| crystal | space group | system | method | result |
|---|---|---|---|---|
| Ga2Ni5Pt | I4/mmm, tetragonal | point defect Co_Pt, 1 in 4 | r2SCAN | density of states N(E) averaged over approximately EF ± 0.4 eV 0.643 states/eV per atom; spin polarization near EF -54.26 %; total spin moment per cell 9.089 μ_B; largest local spin magnetic moment μ_spin 1.796 μ_B |
| ZnGeAs2 | P-4m2, tetragonal | point defect Al_Ge, 1 in 8 | r2SCAN | density of states N(E) averaged over approximately EF ± 0.4 eV 0.211 states/eV per atom |
| AlGa4Co | I4/mcm, tetragonal | - | r2SCAN | density of states N(E) averaged over approximately EF ± 0.4 eV 0.369 states/eV per atom |
| Pt3Al | I4/mcm | Ge substituting for Pt (site 1 of 2), 16.7% Ge | r2SCAN | density of states N(E) averaged over approximately EF ± 0.4 eV 0.425 states/eV per atom |
| MgPd2Ga | P63/mmc | - | optPBE-vdW | density of states N(E) averaged over approximately EF ± 0.4 eV 0.392 states/eV per atom |
| Pt7Ta | C2/m, monoclinic | point defect Ta_Pt^{0} (next to 9 Pt and 3 Ta), 32-atom cell | PBEsol | density of states N(E) averaged over approximately EF ± 0.4 eV 0.683 states/eV per atom |
| Sn2BaGe | I-42m, tetragonal | - | WC | density of states N(E) averaged over approximately EF ± 0.4 eV 0.482 states/eV per atom |
| GaCuTi | P-62m, hexagonal | - | r²SCAN+SOC | density of states N(E) averaged over approximately EF ± 0.4 eV 0.551 states/eV per atom |
| W2ZrHfC4 | C2/m, monoclinic | point defect Zr_W^{0}, 32-atom cell | r²SCAN+SOC | density of states N(E) averaged over approximately EF ± 0.4 eV 0.285 states/eV per atom |
| Ni6HfSb | P4/mmm, tetragonal | point defect Ta_Hf, 1 in 4 | vdW-DF3-opt1 | density of states N(E) averaged over approximately EF ± 0.4 eV 0.568 states/eV per atom |
| Co2C | Pnnm | Sb substituting for Co, 1 in 16 | r²SCAN+SOC | density of states N(E) averaged over approximately EF ± 0.4 eV 0.786 states/eV per atom |
| La2NiGa10 | I4/mmm | neutral Ga vacancy (site 3 of 4), 26-atom cell | HSE03 | density of states N(E) averaged over approximately EF ± 0.4 eV 0.259 states/eV per atom |